We ran r2SCAN+U on the (100) surface of FeO₆SbSr₂ (space group I4/m) (terminated by 2 O over Sr₂FeSbO₂) and found that its sphere-integrated magnetic moment of the topmost iron atoms is 3.65 μB.
When the (01-12) surface of YCo3 (space group R-3m) (ending in 3 Co over Y) is calculated with DFT (r2SCAN), the sphere-integrated magnetic moment of the topmost cobalt atoms is 1.83 μB and the sphere-integrated magnetic moment of the topmost yttrium atoms is 0.30 μB.
We ran DFT (r2SCAN) on the (113) surface of Co8Pt3 (space group C2/m) (ending in Co8Pt3 over Co8Pt3) and found that its sphere-integrated magnetic moment of the topmost platinum atoms is 0.37 μB and its sphere-integrated magnetic moment of the topmost cobalt atoms is 2.10 μB.
We ran r2SCAN+rVV10 on the (0001) surface of Br₉Nb₂Rb₃ (space group P6₃/mmc) (terminated by Rb over 3 Br) and found that its sphere-integrated magnetic moment of the topmost niobium atoms is 0.59 μB.
We ran DFT (r2SCAN) on the (010) surface of CrSnO4 (space group Cmmm) (ending in O over CrSnO2) and found that its sphere-integrated magnetic moment of the topmost chromium atoms is 1.72 μB.
We ran r2SCAN+U on the (010) surface of Ba2CrO4 (space group P21/c) (ending in half a plane of Ba2O2 over Ba, pattern: 1 of 2 that end so) and found that its sphere-integrated magnetic moment of the topmost chromium atoms is 1.46 μB.
When the (101) surface of Mg₂Sc₃ (space group P4/mmm) (terminated by ScMg over ScMg and 2 Sc) is calculated with DFT (r2SCAN), the sphere-integrated magnetic moment of the topmost scandium atoms is 0.28 μB.
When the (110) surface of LaO₃Pt (space group Pbcm) (terminated by 2 O over La) is calculated with DFT (r2SCAN), the sphere-integrated magnetic moment of the topmost platinum atoms is 0.38 μB.
When the (101) surface of SiV₂ (space group Pnma) (terminated by Si over V) is calculated with DFT (r2SCAN), the sphere-integrated magnetic moment of the topmost vanadium atoms is 0.91 μB.
When the (311̄) surface of Ba₂LaMoO₆ (space group C2/m) (terminated by O over O and O) is calculated with r2SCAN+U, the sphere-integrated magnetic moment of the topmost molybdenum atoms is 0.43 μB.
We ran DFT (r2SCAN) on the (201̄) surface of Fe₃Si₄ (space group C2/m) (terminated by Si over Si and Fe) and found that its sphere-integrated magnetic moment of the topmost iron atoms is 2.51 μB.
We ran r2SCAN+U on the (010) surface of BaCoO₇P₂ (space group P1̄) (terminated by O over O and O) and found that its sphere-integrated magnetic moment of the topmost cobalt atoms is 2.59 μB.
We ran DFT (r2SCAN) on the (101) surface of Y5ScMg4 (space group P4/mmm) (ending in 0.5 Mg (out of YMg) over YMg0.5 (out of YMg), YMg and YSc) and found that its sphere-integrated magnetic moment of the topmost scandium atoms is 0.21 μB.
We ran DFT (r2SCAN) on the (0001) surface of F₆IrMg (space group R3̄) (terminated by a half-occupied layer of Mg over 3 F) and found that its sphere-integrated magnetic moment of the topmost iridium atoms is 0.47 μB.
When the (10-10) surface of hexagonal NiSe (space group P63/mmc) (ending in Se over 2 Ni) is calculated with DFT (r2SCAN), the sphere-integrated magnetic moment of the topmost nickel atoms is 1.14 μB.
When the (010) surface of wolframite NiO₄W (terminated by 2 O over Ni) is calculated with r2SCAN+U, the sphere-integrated magnetic moment of the topmost nickel atoms is 1.65 μB.